The (110) surface of Ge (germanium) (6.1 Å film with H-terminated surfaces) was studied in AM05, where its E_vac − E_CBM equals 3.3 eV.